Computed values

| crystal | system | functional | oxygen–oxygen distance in the transition structure (bond being broken) [Å] | imaginary frequency of the transition state (magnitude, rigid slab) [cm^-1] | net Bader charge on the adsorbate in the activated complex [e] | ΔZPE‡ (forward) [eV] |
|---|---|---|---|---|---|---|
| O2(ads) → 2 O(ads) on Cp-covered Rh(111) (1.3 Cp nm⁻²) | 1.57 nm² surface supercell | rev-vdW-DF2 | 1.66 | 403 | -0.96 | -0.03 |